crystal & space group & theory & bulk modulus [GPa] \\
\hline
RhCo2 & Fd-3m & PBEsol & 248 \\
Ta3MoC4 & #166 & PBEsol & 347 \\
HfAgSi2 & #129 & HISS & 133 \\
GaFeTa2O8 & Cm & MACE-MPA-0 (machine-learned potential) & 165 \\